At the HSE06, with a core hole level, tetragonal perovskite SrSnO3 shows a spread of O 1s binding energies across sites (HSE06) of 0.05 eV.